## W7Nb [P-4m2]
LDA results
remark: doubtful
electronic density of states near the Fermi level (within about 0.2 eV): 0.450 states/eV per atom

## LiBeAs [P4/nmm, #129]
WC results
bulk elastic modulus: 63 GPa